DFT results

Crystal & Symmetry & Functional & Enthalpy of formation [eV per atom] \\
\hline
AgMgRbTe2 & Cmme & DFT (PBEsol) & -0.68 \\
LuY3La2O9 & P3m1 & hybrid DFT (HSE06) & -3.63 \\
LaCo2SiN & Cmcm & MACE-MPA-0 (machine-learned potential) & -0.78 \\
ScZrB4 & P6/mmm & hybrid DFT (HSE06) & -1.01 \\